First-principles data

According to r²SCAN, MgSeO<sub>4</sub> [I-4] has a cell volume per atom of 18.5 Å^3/atom.

At the HSE06 level, Cd3ZnS3Te [P3m1] shows a theoretical band gap of 0.64 eV.